Relaxed structures from a DFT study of these cases:
- bis(cyclopentadienyl)ruthenium adsorbed on Si(100)-(2×1), with one NH2 and one H on each dimer, and every NH2 on the same side of the row
- the reaction Si-H* + RuCp2 → Si-Ru(C5H5)* + CpH (RuCp2 = bis(cyclopentadienyl)ruthenium) on Si(100)-(2×1), with one NH2 and one H on each dimer, and every NH2 on the same side of the row
- the reaction N-H* + RuCp2 → N-Ru(C5H5)* + CpH (RuCp2 = bis(cyclopentadienyl)ruthenium) on Si(100)-(2×1), with one NH2 and one H on each dimer, and every NH2 on the same side of the row

They can include metastable forms and reference structures, such as a clean host or a free molecule. Learned potentials proposed many of the starting structures, and made any amorphous part.

A slab (C5H32N4RuSi56), relaxed in r2SCAN+rVV10 with the first 32 atoms held:
98
Lattice="10.8715 0 0 0 10.8715 0 0 0 32.5" pbc="T T F"
H 0.806 0.806 6.006
H 6.239 0.804 6
H 1.912 1.912 6.006
H 7.35 1.914 6
H 3.524 3.524 6.006
H 8.957 3.522 6
H 4.63 4.63 6.006
H 10.068 4.632 6
H 0.804 6.239 6
H 6.242 6.242 6.006
H 7.348 7.348 6.006
H 1.914 7.35 6
H 3.522 8.957 6
H 8.959 8.959 6.006
H 4.632 10.068 6
H 10.066 10.066 6.006
Si 0 0 6.928
Si 5.436 0 6.928
Si 2.718 2.718 6.928
Si 8.154 2.718 6.928
Si 0 5.436 6.928
Si 5.436 5.436 6.928
Si 2.718 8.154 6.928
Si 8.154 8.154 6.928
Si 4.077 1.359 8.287
Si 9.513 1.359 8.287
Si 1.359 4.077 8.287
Si 6.795 4.077 8.287
Si 4.077 6.795 8.287
Si 9.513 6.795 8.287
Si 1.359 9.513 8.287
Si 6.795 9.513 8.287
Si 8.134 0.015 9.649
Si 5.456 2.69 9.643
Si 10.848 2.744 9.64
Si 8.176 5.423 9.642
Si 2.692 5.46 9.642
Si 0.019 8.127 9.647
Si 5.414 8.18 9.645
Si 2.746 10.852 9.641
Si 1.366 1.365 10.91
Si 4.069 4.07 10.914
Si 6.803 6.809 10.927
Si 9.507 9.5 10.935
Si 6.79 1.349 11.082
Si 9.514 4.086 11.07
Si 1.356 6.79 11.085
Si 4.08 9.518 11.083
Si 2.711 2.721 12.248
Si 5.443 5.424 12.209
Si 0.032 10.852 12.214
Si 8.162 8.146 12.287
Si 8.154 2.721 12.452
Si 0 5.424 12.488
Si 2.722 8.154 12.472
Si 5.44 10.864 12.502
Si 9.599 1.284 13.656
Si 4.002 1.436 13.734
Si 6.722 4.144 13.703
Si 4.172 6.723 13.685
Si 1.278 9.561 13.729
Si 1.432 4.006 13.755
Si 9.474 6.864 13.758
Si 6.864 9.443 13.792
Si 2.209 0.489 14.929
Si 0.485 2.178 14.938
Si 4.929 3.237 14.936
Si 3.244 4.968 14.95
Si 7.649 5.923 14.924
Si 8.795 10.289 14.853
Si 5.932 7.631 14.981
Si 10.445 8.591 15.04
H 2.564 0.136 16.346
H 5.311 2.871 16.34
H 7.971 5.476 16.318
N 10.779 2.391 16.596
N 2.96 5.547 16.586
H 2.285 6.302 16.65
N 5.496 8.036 16.627
N 8.784 10.677 16.632
H 10.126 3.154 16.734
H 5.088 8.955 16.748
H 9.321 0.661 16.812
H 4.875 7.354 17.055
H 7.886 10.766 17.093
H 0.622 2.449 17.311
H 2.73 4.849 17.281
H 10.076 6.121 17.252
Ru 9.934 8.961 17.377
C 9.966 6.932 17.956
H 7.734 7.292 17.961
C 8.715 7.552 18.334
H 1.198 7.4 18.579
C 0.14 7.607 18.643
C 8.997 8.557 19.324
C 10.404 8.623 19.467
H 8.272 9.184 19.819
H 0.073 9.33 20.08

A slab (H28N4Si56), relaxed in r2SCAN+rVV10 with the first 32 atoms held:
88
Lattice="10.8715 0 0 0 10.8715 0 0 0 32.5" pbc="T T F"
H 0.806 0.806 6.006
H 6.239 0.804 6
H 1.912 1.912 6.006
H 7.35 1.914 6
H 3.524 3.524 6.006
H 8.957 3.522 6
H 4.63 4.63 6.006
H 10.068 4.632 6
H 0.804 6.239 6
H 6.242 6.242 6.006
H 7.348 7.348 6.006
H 1.914 7.35 6
H 3.522 8.957 6
H 8.959 8.959 6.006
H 4.632 10.068 6
H 10.066 10.066 6.006
Si 0 0 6.928
Si 5.436 0 6.928
Si 2.718 2.718 6.928
Si 8.154 2.718 6.928
Si 0 5.436 6.928
Si 5.436 5.436 6.928
Si 2.718 8.154 6.928
Si 8.154 8.154 6.928
Si 4.077 1.359 8.287
Si 9.513 1.359 8.287
Si 1.359 4.077 8.287
Si 6.795 4.077 8.287
Si 4.077 6.795 8.287
Si 9.513 6.795 8.287
Si 1.359 9.513 8.287
Si 6.795 9.513 8.287
Si 8.131 0.023 9.644
Si 5.458 2.696 9.643
Si 10.848 2.741 9.644
Si 8.176 5.414 9.643
Si 2.695 5.459 9.644
Si 0.023 8.131 9.643
Si 5.413 8.177 9.644
Si 2.741 10.849 9.643
Si 1.359 1.358 10.919
Si 4.076 4.077 10.919
Si 6.794 6.794 10.92
Si 9.513 9.512 10.919
Si 6.795 1.361 11.081
Si 9.513 4.079 11.082
Si 1.359 6.796 11.082
Si 4.076 9.513 11.082
Si 2.721 2.714 12.236
Si 5.438 5.433 12.239
Si 8.157 8.15 12.236
Si 0.003 10.868 12.236
Si 8.16 2.714 12.48
Si 0.006 5.431 12.481
Si 2.724 8.148 12.482
Si 5.442 10.866 12.478
Si 9.577 1.268 13.726
Si 4.009 1.427 13.722
Si 1.424 3.983 13.727
Si 6.726 4.146 13.724
Si 4.139 6.702 13.731
Si 9.444 6.865 13.725
Si 6.86 9.421 13.726
Si 1.29 9.582 13.725
Si 2.212 0.509 14.936
Si 4.93 3.224 14.936
Si 7.646 5.946 14.938
Si 10.362 8.666 14.938
Si 0.483 2.194 14.969
Si 3.199 4.909 14.971
Si 5.917 7.634 14.969
Si 8.633 10.353 14.968
H 2.591 0.131 16.336
H 5.307 2.844 16.336
H 8.025 5.566 16.337
H 10.74 8.288 16.337
N 10.863 2.498 16.614
N 2.697 5.209 16.614
N 5.428 7.944 16.614
N 8.134 10.667 16.609
H 7.265 0.302 16.719
H 10.005 3.022 16.73
H 1.819 5.697 16.728
H 4.562 8.454 16.733
H 8.835 0.212 17.211
H 0.701 2.894 17.219
H 3.389 5.628 17.224
H 6.135 8.353 17.214

A slab (C5H32N4RuSi56), relaxed in r2SCAN+rVV10 with the first 32 atoms held:
98
Lattice="10.8715 0 0 0 10.8715 0 0 0 32.5" pbc="T T F"
H 0.806 0.806 6.006
H 6.239 0.804 6
H 1.912 1.912 6.006
H 7.35 1.914 6
H 3.524 3.524 6.006
H 8.957 3.522 6
H 4.63 4.63 6.006
H 10.068 4.632 6
H 0.804 6.239 6
H 6.242 6.242 6.006
H 7.348 7.348 6.006
H 1.914 7.35 6
H 3.522 8.957 6
H 8.959 8.959 6.006
H 4.632 10.068 6
H 10.066 10.066 6.006
Si 0 0 6.928
Si 5.436 0 6.928
Si 2.718 2.718 6.928
Si 8.154 2.718 6.928
Si 0 5.436 6.928
Si 5.436 5.436 6.928
Si 2.718 8.154 6.928
Si 8.154 8.154 6.928
Si 4.077 1.359 8.287
Si 9.513 1.359 8.287
Si 1.359 4.077 8.287
Si 6.795 4.077 8.287
Si 4.077 6.795 8.287
Si 9.513 6.795 8.287
Si 1.359 9.513 8.287
Si 6.795 9.513 8.287
Si 8.13 0.023 9.644
Si 5.458 2.697 9.643
Si 10.849 2.741 9.645
Si 8.176 5.413 9.643
Si 2.695 5.46 9.644
Si 0.022 8.133 9.643
Si 5.412 8.178 9.645
Si 2.74 10.849 9.643
Si 1.358 1.356 10.919
Si 4.077 4.078 10.919
Si 6.795 6.794 10.919
Si 9.512 9.513 10.921
Si 6.794 1.36 11.081
Si 9.512 4.079 11.082
Si 1.359 6.798 11.081
Si 4.074 9.514 11.083
Si 2.723 2.711 12.233
Si 5.438 5.434 12.238
Si 8.162 8.144 12.237
Si 0.002 10.869 12.241
Si 8.159 2.711 12.479
Si 0.009 5.432 12.478
Si 2.72 8.152 12.484
Si 5.437 10.87 12.482
Si 9.58 1.274 13.732
Si 4.003 1.428 13.732
Si 1.433 3.99 13.715
Si 6.728 4.148 13.719
Si 4.15 6.718 13.728
Si 9.446 6.858 13.729
Si 6.867 9.428 13.717
Si 1.288 9.586 13.732
Si 2.202 0.516 14.946
Si 4.931 3.229 14.935
Si 7.637 5.949 14.93
Si 10.362 8.661 14.942
Si 0.483 2.217 14.969
Si 3.211 4.93 14.963
Si 5.918 7.668 14.964
Si 8.635 10.353 14.969
H 2.572 0.129 16.344
H 5.343 2.838 16.321
H 8.013 5.564 16.331
H 10.739 8.286 16.343
N 5.408 8.212 16.53
N 10.852 2.573 16.604
N 2.737 5.353 16.586
H 2.142 6.191 16.622
N 8.106 10.657 16.607
H 7.26 0.334 16.696
H 9.951 3.031 16.681
H 0.657 3.108 17.147
H 4.89 7.558 17.104
H 6.095 8.707 17.084
H 8.807 0.164 17.233
H 3.464 1.887 17.753
Ru 2.782 4.57 18.339
C 3.369 2.589 18.569
H 5.397 3.564 18.673
C 4.396 3.47 19.065
H 1.253 2.284 19.262
C 2.199 2.789 19.383
C 3.853 4.193 20.179
C 2.511 3.768 20.367
H 4.362 4.955 20.747
H 1.818 4.177 21.086

A slab (C5H32N4RuSi56), relaxed in r2SCAN+rVV10 with the first 32 atoms held:
98
Lattice="10.8715 0 0 0 10.8715 0 0 0 32.5" pbc="T T F"
H 0.806 0.806 6.006
H 6.239 0.804 6
H 1.912 1.912 6.006
H 7.35 1.914 6
H 3.524 3.524 6.006
H 8.957 3.522 6
H 4.63 4.63 6.006
H 10.068 4.632 6
H 0.804 6.239 6
H 6.242 6.242 6.006
H 7.348 7.348 6.006
H 1.914 7.35 6
H 3.522 8.957 6
H 8.959 8.959 6.006
H 4.632 10.068 6
H 10.066 10.066 6.006
Si 0 0 6.928
Si 5.436 0 6.928
Si 2.718 2.718 6.928
Si 8.154 2.718 6.928
Si 0 5.436 6.928
Si 5.436 5.436 6.928
Si 2.718 8.154 6.928
Si 8.154 8.154 6.928
Si 4.077 1.359 8.287
Si 9.513 1.359 8.287
Si 1.359 4.077 8.287
Si 6.795 4.077 8.287
Si 4.077 6.795 8.287
Si 9.513 6.795 8.287
Si 1.359 9.513 8.287
Si 6.795 9.513 8.287
Si 8.13 0.023 9.641
Si 5.457 2.701 9.649
Si 10.849 2.742 9.643
Si 8.175 5.413 9.645
Si 2.698 5.454 9.648
Si 0.026 8.13 9.643
Si 5.413 8.175 9.64
Si 2.738 10.852 9.639
Si 1.361 1.362 10.919
Si 4.078 4.079 10.94
Si 6.788 6.791 10.921
Si 9.513 9.512 10.913
Si 6.799 1.363 11.079
Si 9.517 4.081 11.082
Si 1.361 6.792 11.083
Si 4.072 9.51 11.067
Si 10.869 0.002 12.23
Si 8.17 8.136 12.226
Si 2.729 2.701 12.255
Si 5.43 5.448 12.262
Si 8.165 2.717 12.48
Si 0.014 5.426 12.488
Si 2.719 8.159 12.474
Si 5.445 10.853 12.459
Si 9.591 1.282 13.731
Si 4.013 1.375 13.729
Si 1.44 3.993 13.743
Si 6.73 4.144 13.723
Si 9.441 6.852 13.73
Si 6.882 9.429 13.694
Si 1.273 9.578 13.71
Si 4.145 6.761 13.754
Si 2.206 0.48 14.937
Si 4.929 3.187 14.903
Si 3.286 4.892 14.923
Si 7.631 5.947 14.938
Si 10.356 8.66 14.937
Si 0.508 2.197 14.974
Si 5.938 7.693 14.968
Si 8.638 10.36 14.953
H 2.554 0.046 16.323
H 8.012 5.568 16.339
H 10.739 8.297 16.339
H 5.653 3.243 16.429
N 5.484 8.291 16.537
H 7.255 0.395 16.634
N 0.016 2.531 16.624
N 8.078 10.676 16.586
H 10.005 3.021 16.713
N 3.247 4.862 16.66
H 6.216 8.785 17.035
H 8.778 0.177 17.218
H 0.711 3.027 17.171
H 2.579 5.393 17.21
H 5.016 7.642 17.157
Ru 4.236 3.325 17.364
H 4.614 0.403 17.551
C 4.473 1.281 18.164
H 2.247 1.448 18.237
C 3.208 1.851 18.522
H 6.55 1.961 18.612
C 5.485 2.095 18.729
C 3.44 3.007 19.342
C 4.862 3.175 19.427
H 2.693 3.619 19.823
H 5.38 3.965 19.95

A slab (C10H38N4RuSi56), relaxed in r2SCAN+rVV10 with the first 32 atoms held:
109
Lattice="10.8715 0 0 0 10.8715 0 0 0 32.5" pbc="T T F"
H 0.806 0.806 6.006
H 6.239 0.804 6
H 1.912 1.912 6.006
H 7.35 1.914 6
H 3.524 3.524 6.006
H 8.957 3.522 6
H 4.63 4.63 6.006
H 10.068 4.632 6
H 0.804 6.239 6
H 6.242 6.242 6.006
H 7.348 7.348 6.006
H 1.914 7.35 6
H 3.522 8.957 6
H 8.959 8.959 6.006
H 4.632 10.068 6
H 10.066 10.066 6.006
Si 0 0 6.928
Si 5.436 0 6.928
Si 2.718 2.718 6.928
Si 8.154 2.718 6.928
Si 0 5.436 6.928
Si 5.436 5.436 6.928
Si 2.718 8.154 6.928
Si 8.154 8.154 6.928
Si 4.077 1.359 8.287
Si 9.513 1.359 8.287
Si 1.359 4.077 8.287
Si 6.795 4.077 8.287
Si 4.077 6.795 8.287
Si 9.513 6.795 8.287
Si 1.359 9.513 8.287
Si 6.795 9.513 8.287
Si 5.464 2.695 9.649
Si 10.83 2.759 9.631
Si 8.171 5.415 9.644
Si 2.699 5.458 9.649
Si 5.424 8.166 9.64
Si 2.738 10.848 9.636
Si 8.135 0.017 9.65
Si 0.025 8.133 9.651
Si 1.338 1.371 10.876
Si 4.095 4.089 10.929
Si 6.798 6.788 10.936
Si 9.509 9.503 10.938
Si 6.808 1.362 11.089
Si 9.5 4.085 11.088
Si 1.358 6.789 11.091
Si 4.084 9.501 11.059
Si 10.866 0.033 12.216
Si 2.698 2.715 12.184
Si 5.458 5.434 12.281
Si 8.171 8.117 12.27
Si 8.154 2.729 12.507
Si 10.85 5.443 12.492
Si 2.749 8.141 12.469
Si 5.449 10.843 12.454
Si 3.987 1.408 13.632
Si 1.304 9.6 13.644
Si 9.606 1.314 13.75
Si 1.433 4.006 13.684
Si 6.872 9.415 13.726
Si 6.742 4.159 13.793
Si 4.185 6.739 13.77
Si 9.418 6.83 13.807
Si 2.23 0.491 14.885
Si 4.859 3.19 14.851
Si 3.206 4.937 14.929
Si 10.396 8.716 14.865
Si 8.639 10.394 14.931
Si 0.566 2.228 14.964
Si 6.008 7.633 15.029
Si 7.706 5.844 15.177
H 5.033 2.694 16.243
H 9.044 4.686 16.165
H 2.625 0.108 16.283
H 0.036 8.513 16.251
N 8.047 10.835 16.513
N 0.389 2.71 16.639
N 2.858 5.336 16.602
H 7.09 2.694 16.69
N 5.687 8.223 16.655
H 4.94 8.903 16.735
H 2.507 6.271 16.765
H 10.523 3.376 16.852
H 10.678 6.359 16.859
H 8.524 8.004 16.911
H 7.389 10.18 16.922
H 2.245 4.668 17.06
H 8.723 0.248 17.21
H 0.393 1.968 17.326
H 5.543 7.497 17.347
H 5.345 4.656 17.431
C 7.164 3.343 17.546
Ru 8.267 5.22 17.461
C 10.024 6.535 17.7
C 8.881 7.39 17.723
C 6.266 4.383 17.927
H 9.043 2.613 18.513
C 8.219 3.31 18.505
C 10.345 6.249 19.056
C 8.599 7.676 19.101
C 6.73 4.926 19.173
H 0.25 5.564 19.372
H 7.781 8.299 19.438
C 7.916 4.271 19.53
H 6.259 5.726 19.723
C 9.51 7.006 19.906
H 8.519 4.478 20.4
H 9.494 6.955 20.985
